First-principles data

1. non-crystalline InGaZnO4 formed by cooling at 270 kelvin per picosecond, O atom (neighbours Ga at 1.83 Å (which has 4 O), Zn at 2.07 Å (4 O), Zn at 2.07 Å (3 O), In at 2.14 Å (6 O); 3.06 Å from the defect) at an O vacancy (charge +2; the missing O was bonded to 1 In, 1 Ga and 1 Zn; nearest metals Zn at 2.1 Å, In at 2.5 Å, Ga at 3.0 Å, Ga at 3.1 Å and Ga at 3.5 Å): HSE06 on r2SCAN geometries (remark: such values missed their lab check; a learned potential made the glass; the sign means little, as η is near 1) quadrupole coupling C_Q of ¹⁷O -2.65 MHz, field-gradient asymmetry η 0.97
2. wurtzite Al0.67Sc0.33N co-doped with Be on 4.17% of cation sites and O on 4.17% of anion sites, relaxed lattice parameters and positions (zero stress), one Al30Sc16Be2N46O2 SQS, no configurational averaging: r2SCAN+rVV10 density 3.362 g/cm³, effective polar phonon frequency (perpendicular to c) 610 cm-1, effective polar phonon frequency (along c) 482 cm-1
3. one Ir atom on suspended single-layer 1H-MoSe2 with two vertically aligned Se vacancies, one per face, adsorption geometry, 79-atom sheet under periodic boundary conditions: HSE06+rVV10 on r2SCAN+rVV10 geometries highest filled level relative to the vacuum (on the atom's side) -5.45 eV, lowest empty level relative to the vacuum (on the atom's side) -4.19 eV
4. Ir (Fm-3m), B–vacancy complex, B–Ir coordination number 5, vacancy formation term included, B chemical potential of α-rhombohedral boron: RPBE on rescaled r2SCAN geometries (remark: not checked against measurements) solution energy (without zero-point energy) 1.32 eV
5. methylated amorphous SiO2 (a model of SiOCH), with 2.8 Si-CH3 and 1.4 OH per nm², reaction O-H* + HfCp2Cl2 → O-Hf(C5H5)Cl2* + CpH (HfCp2Cl2 = dichlorobis(cyclopentadienyl)hafnium), 1.45 nm² cell: r2SCAN+rVV10 (remark: one patch of a glass that a learned potential made; the slab may have a lower form) length of the new Hf-O bond in the product 1.92 Å
6. reaction 5 NbF5(g) + 37/4 SiHCl3(g) + 37/4 H2(g) → Nb5Si3(s) + 25/4 SiF4(g) + 111/4 HCl(g): r2SCAN+rVV10//rev-vdW-DF2 (remark: this method missed its lab check, putting depositions too far uphill) electronic reaction energy 7.25 eV, reaction free energy with each gas at 1 bar (200 °C) 1.24 eV, reaction free energy with each gas at 1 bar (300 °C) -0.01 eV, reaction free energy with each gas at 1 bar (400 °C) -1.25 eV
7. Nb2B3 (Cmcm), monocrystalline with (010) top facet, current flow in the plane of that facet and normal to [001], zero surface specularity: r2SCAN + a Boltzmann size-effect model (remark: not checked against measurements; its bulk resistivity comes from a calculation that missed its lab check) thin-film resistivity at 295 K (5 nm thick) 20.0 μΩ cm, thin-film resistivity at 295 K (10 nm thick) 15.9 μΩ cm, thin-film resistivity at 295 K (20 nm thick) 13.7 μΩ cm
8. aqueous cleavage of the Si-Si bond of SiH2(OH)-SiH2PH2 (a cluster model of phosphorus-doped silicon) by F⁻, 3 additional explicit H₂O, etchant at 1 mol L⁻¹, associative reaction path: r2SCAN-D4/SMD//B3LYP-D4 (remark: this method missed its lab check) Gibbs energy barrier at 25 °C (largest rise from the reactants or any minimum reached first) 49.6 kJ/mol, log10 of the Eyring rate per bond in s⁻¹ (25 °C, 1 mol/L of etchant) 4.1